Crystal & System & Theory & Remark & Electric quadrupole interaction constant C_Q(⁶⁷Zn) [MHz] \\
\hline
amorphous InGaZnO4 of low density (5.53 g/cm³) & Zn atom (bonded to 3 O; 3.16 Å from the defect) at an O vacancy holding one H (charge +1; as H on metal; the missing O was bonded to 1 Ga and 3 Zn; nearest metals Ga at 1.9 Å, Zn at 2.1 Å, Zn at 2.7 Å, Zn at 3.3 Å and Zn at 3.4 Å) & LAK on r2SCAN geometries & such values missed their lab check; a learned potential made the glass & 47.4 \\